Calculated properties

1. cubic MgYNi$_{4}$ (No. 216): DFT-LDA volume 13.3 Å³/atom